Simulation summary

Formula  Symmetry  Case  Functional  Result
HfZrO4  Cmmm  +4.5% shear strain between [100] and [010]  GW (G0W0@PBE)  theoretical smallest direct gap 5.180 eV
Cu2Li7N3  R-3m  -  MACE-MPA-0+D3(BJ) (machine-learned potential)  shear modulus (Hill average) 44.14 GPa; Young's modulus (Hill average) 112.1 GPa; elastic constant C11 139.3 GPa; elastic constant C12 37.34 GPa; elastic constant C13 20.08 GPa; elastic constant C33 338.4 GPa